Formula	Space group	Case	Functional	Remark	Result	experiment
hexagonal K3Sb	-	-	DFT (PBE)	-	m_e* 0.11 m_e	-
rutile ZnF2	-	-	PET-OMat-S (machine-learned potential)	-	isotropic average of the lattice thermal conductivity tensor at 300 K 6.338 W/m·K; phonon thermal conductivity κ_ph in the plane normal to c at 300 K 5.653 W/m·K; lattice thermal conductivity in the c direction at 300 K 7.708 W/m·K; Tr(κ_L)/3 at 300 K with zero isotopic mass variance 6.395 W/m·K	-
sodium lithium antimonide (NaLi2Sb)	Fm-3m	-	WC	-	calculated minimum direct energy gap 1.681 eV	-
3R-CaSi2	R-3m	-	DFT (PBEsol)	-	density of electronic states g(E) within roughly 0.2 eV on either side of the Fermi level 0.251 states/eV per atom; average Fermi velocity 4.099 10⁵ m/s; orientationally averaged unscreened plasma frequency 2.446 eV; basal-plane Drude plasma energy ħω_p 2.170 eV; intraband plasma energy for polarisation parallel to the c axis 2.920 eV; (ρλ)_avg over directions 37.28 10⁻¹⁶ Ω m²	-
intermetallic ZrAl3	Pm-3m	same cell size and shape as ZrIr3	DFT (PBE)	-	density of electronic states g(E) within roughly 0.2 eV on either side of the Fermi level 0.416 states/eV per atom; average Fermi velocity 7.465 10⁵ m/s; polycrystalline shear modulus in the Voigt-Reuss-Hill approximation 93.06 GPa; aggregate Young's modulus Y (VRH) 231.9 GPa; C11 252.9 GPa; C12 101.9 GPa	unstrained ZrAl3 (phase not stated): Young's modulus = 196 GPa (phase of the measured sample not explicitly stated)
Nb2CSn	P63/mmc	same cell size and shape as Nb2CAs	DFT-LDA	-	calculated E_g 0.00 eV	unstrained Nb2CSn (P63/mmc): band gap = 0 eV (a metal, no gap)
tantalum titanium carbide (TaTiC)	P3m1	-	PET-OMat-S (machine-learned potential)	without LO-TO splitting	highest optical phonon frequency at Γ 616 1/cm	-
NiSi2	Fm-3m	at 20 GPa	DFT (PBEsol)	doubtful	room-temperature resistivity 11.2 μΩ cm	NiSi2 (Fm-3m) at ambient pressure: resistivity = 50 μΩ cm (approximate value, silicide formed at 750 C)